Computed values

Formula & Space group & System & Theory & Remark & Quadrupole coupling eQVzz/h of ¹⁷O [MHz] & Net spin on the atom (in its Voronoi cell) [electrons] \\
\hline
polar orthorhombic hafnium dioxide & Pca21 & F on the O site paired with Sc on the Hf site (FO–ScHf), charge +1, spin 1/2, on the O site with 3 Hf at a mean 2.10 Å, about C1 symmetry, nucleus: O with 3 Hf at 2.03 to 2.23 Å, 2.56 Å from the atom with the most spin & r2SCAN on HSE06 geometries & a lower, rearranged state exists; the electron may be partly the host's own & 2.10 & 0.128 \\
alpha-Al2O3 & R-3c & Cl on O's site next to Ga on Al's site, charge 0, spin 1/2, about C1 symmetry, nucleus: O with 3 Al at 1.81 to 1.93 Å, 2.42 Å from the atom with the most spin & r2SCAN on HSE06 geometries & this charge is never the stable one & 2.13 & 0.035 \\
HZO & Pc & Ga on the Hf site paired with Ta on the Hf site (GaHf–TaHf), polar orthorhombic phase, Hf and Zr in alternate (001) planes, charge -1, spin 1/2, about C1 symmetry, nucleus: O with 1 Ta at 2.04 Å, 1 Zr at 2.13 Å and 1 Hf at 2.15 Å, 2.04 Å from the atom with the most spin & r2SCAN on HSE06 geometries & - & 2.35 & 0.040 \\
monoclinic zirconium oxide & P21/c & Si on the Zr site paired with interstitial O (Si(Zr)–O(i)), charge -1, spin 1/2, about C1 symmetry, nucleus: O with 1 O at 1.99 Å and 3 Zr at 2.16 to 2.17 Å, 1.99 Å from the atom with the most spin & r2SCAN on HSE06 geometries & this charge is never the stable one & -5.70 & 0.446 \\